DFT results

Within GGA-PBEsol, InSiZr2 (P63/mmc) is found to have a formation energy from the elements of -0.46 eV per atom.
InGaAs2 (Cm) was studied in GGA-PBE, where its formation energy from the elements equals -0.28 eV per atom.
Within LDA, Nb3Mo3Co7 (R3m) is found to have a formation energy from the elements of -0.21 eV per atom.
Within SCAN, O4TaV (Pmmm) (remark: doubtful: it includes the strain energy of another functional's geometry) is found to have a formation energy from the elements of -2.84 eV per atom.
Within MACE-MPA-0 (machine-learned potential), AlCr2Se6V (R3) is found to have a formation energy from the elements of -0.64 eV per atom.
Within GGA-PBE, CsKO (F-43m) is found to have a formation energy from the elements of -0.92 eV per atom.
Within GGA-PBE, AlCNbSi (P-3m1) (remark: doubtful: it includes the strain energy of another functional's geometry) is found to have a formation energy from the elements of -0.02 eV per atom.
Within LDA, GaSn11 (Cm) is found to have a formation energy from the elements of 0.07 eV per atom.